{"compound": "hexagonal-diamond germanium", "system": "+1.5% shear strain between [0001] and [11-20]", "method": "Tersoff (force field)", "minimum optical phonon frequency ω_min at the Γ point (imaginary modes negative) [cm⁻¹]": 110.5}
{"compound": "Ac4N2O2BrCl", "space_group": "No. 21", "method": "DFT-PBEsol", "atomic volume [Å^3/atom]": 24}
{"compound": "LaPtO4", "space_group": "No. 2", "system": "on the lattice of LaNiO4", "method": "DFT-HSE06", "remark": "doubtful: the run may have ended in a false, metastable or unconverged electronic or spin state; without LO-TO splitting", "maximum zone-center phonon frequency (no LO-TO splitting) [cm⁻¹]": 978}
{"compound": "LiPtIn2", "space_group": "No. 225", "method": "DFT-PBEsol", "enthalpy of formation [eV atom⁻¹]": -0.5}
{"compound": "Cu2AlSi2", "space_group": "No. 164", "method": "DFT-HSE06", "remark": "without LO-TO splitting", "maximum zone-center phonon frequency (no LO-TO splitting) [cm⁻¹]": 297}
{"compound": "InGaAlN3", "space_group": "P3m1", "method": "rSCAN", "calculated Eg^dir [eV]": 1.216}
{"compound": "SrAl", "space_group": "No. 166", "method": "DFT-PBEsol", "average DOS within approximately ±0.2 eV of the Fermi level [states/eV per atom]": 0.638, "average vF [10⁵ m/s]": 3.206, "direction-averaged Drude plasma frequency [eV]": 2.190, "ωp (basal plane) [eV]": 2.318, "bulk resistivity × MFP, directional mean [10⁻¹⁶ Ω m²]": 42.30, "resistivity–mean free path product in the basal plane [10⁻¹⁶ Ω m²]": 37.67}
{"compound": "HfPdAgSn", "space_group": "No. 216", "method": "PET-OMat-S (machine-learned potential)", "elastic tensor component C11 [GPa]": 114.5, "elastic tensor component C12 [GPa]": 124.9, "elastic tensor component C44 [GPa]": 50.65}